Simulation summary

Task: estimate the rev-vdW-DF2 result for Hf(HBr)NBr3 on Hf/N-terminated HfN(100) (remark: the program warned about an electronic state).
Answer: Hf-N bond length within the adsorbate 1.89 Å